Formula	Symmetry	Method	Result	measured
F13 Pd2 Tl5	I4/mmm	HSE	theoretical least direct gap 2.50 eV	-
Cu1 I1	Cm	HSE	theoretical least direct gap 0.53 eV	Cu1 I1 (F-43m): band gap = 3.1 eV (approximate value)
Cr1 O1	R-3m	HSE	theoretical least direct gap 0.66 eV; density 4.95 g/cm³	-
RbAu3Se2	P-3m1	HSE	theoretical least direct gap 2.68 eV	-